Calculated properties

PBE predicts that the (100) surface of PtRu2GaAl2 (space group Cmmm) (6.4 Å film) has a D(E_F) of 0.678 states/eV per atom.